low-density non-crystalline InGaZnO₄ (mass density 5.24 g/cm³), In atom (neighbours O at 2.06, 2.06, 2.09 and 2.11 Å; nearest metal Zn at 3.24 Å; 5.4 Å from the defect) at an O vacancy (charge +1; the missing O was bonded to 1 In, 1 Ga and 2 Zn; nearest metals In at 1.9 Å, Zn at 2.3 Å, Zn at 2.4 Å, Ga at 2.7 Å and Zn at 3.6 Å) by HSE06 on r2SCAN geometries (remark: not checked against measurements; a learned potential made the glass; this method's Ga and In couplings were 30 to 70% too small in two measured radicals; the isotropic part lacks core polarization; this form is never the stable one in HSE06) → ¹¹⁵In isotropic hyperfine coupling constant 138 MHz, smallest-magnitude eigenvalue of the In-115 hyperfine matrix 135 MHz, A_mid(¹¹⁵In) (hyperfine principal value of intermediate magnitude) 135 MHz, ¹¹⁵In HFCC (largest-magnitude principal component) 144 MHz